2H-Si0.5Ge0.5 by PET-OMat-S (machine-learned potential) => wavenumber of the lowest-lying optical phonon at the Brillouin zone centre (negative if imaginary) 71.69 cm-1